CoNi₇Si₈ in P1̄, No. 2 by r²SCAN => mean Co Bader volume 12.0 Å³, mean Ni Bader volume 12.0 Å³, mean Si Bader volume 11.7 Å³
TlPaI6 in C2/m by r²SCAN+rVV10 => mean Tl Bader volume 33.2 Å³, mean Pa Bader volume 20.8 Å³, mean I Bader volume 51.3 Å³
YPt₇Sb₂P₂ in I4/mmm, No. 139 by r²SCAN => mean Y Bader volume 12.0 Å³, mean Pt Bader volume 20.2 Å³, mean Sb Bader volume 22.6 Å³, mean P Bader volume 15.1 Å³
La₆InGa₂ in Immm, No. 71 by r²SCAN => mean La Bader volume 31.3 Å³, mean In Bader volume 45.7 Å³, mean Ga Bader volume 30.6 Å³
K3GeTe3 in C2/c by r²SCAN+rVV10 => mean K Bader volume 23.6 Å³, mean Ge Bader volume 20.2 Å³, mean Te Bader volume 55.0 Å³
FeTi₃Sb₂(PO₄)₆ in R3, No. 146 by r²SCAN+U => mean Fe Bader volume 9.9 Å³, mean Ti Bader volume 7.8 Å³, mean Sb Bader volume 22.4 Å³, mean P Bader volume 2.8 Å³, mean O Bader volume 16.0 Å³
CsTlGeSeS2 in C2/m by r²SCAN+rVV10 => mean Cs Bader volume 37.6 Å³, mean Tl Bader volume 32.8 Å³, mean Ge Bader volume 13.7 Å³, mean Se Bader volume 37.5 Å³, mean S Bader volume 32.0 Å³
RbCmO₂ in R3̄m, No. 166 by r²SCAN => mean Rb Bader volume 24.0 Å³, average Bader volume of Cm 18.0 Å³, mean O Bader volume 15.8 Å³
LaNiCuSn₂ in P4/nmm, No. 129 by r²SCAN => mean La Bader volume 23.1 Å³, mean Ni Bader volume 16.4 Å³, mean Cu Bader volume 17.3 Å³, mean Sn Bader volume 24.1 Å³
CaRh4Si3 in P4/mmm by r²SCAN => mean Ca Bader volume 12.6 Å³, mean Rh Bader volume 18.8 Å³, mean Si Bader volume 12.7 Å³
CaTcO₄Br in C2/m, No. 12 by r²SCAN => mean Ca Bader volume 13.1 Å³, mean Tc Bader volume 11.4 Å³, mean O Bader volume 18.9 Å³, mean Br Bader volume 44.8 Å³
Li₃Ni₂RuO₆ in C2/m, No. 12 by r²SCAN+U => mean Li Bader volume 3.0 Å³, mean Ni Bader volume 8.4 Å³, mean Ru Bader volume 9.6 Å³, mean O Bader volume 12.2 Å³
Ba₂CuGe₂O₇ in P4̄2₁m, No. 113 by r²SCAN => mean Ba Bader volume 25.3 Å³, mean Cu Bader volume 12.3 Å³, mean Ge Bader volume 8.3 Å³, mean O Bader volume 16.5 Å³
Cs2Zn3RhF12 in R-3m by r²SCAN => mean Cs Bader volume 38.4 Å³, mean Zn Bader volume 8.4 Å³, mean Rh Bader volume 10.7 Å³, mean F Bader volume 14.6 Å³
Zr₂TiPd₃ in Imma, No. 74 by r²SCAN => mean Zr Bader volume 15.0 Å³, mean Ti Bader volume 10.1 Å³, mean Pd Bader volume 21.5 Å³
Ba₂YCu₂InO₇ in P4/mmm, No. 123 by r²SCAN+U => mean Ba Bader volume 22.0 Å³, mean Y Bader volume 11.7 Å³, mean Cu Bader volume 10.0 Å³, mean In Bader volume 15.7 Å³, mean O Bader volume 13.3 Å³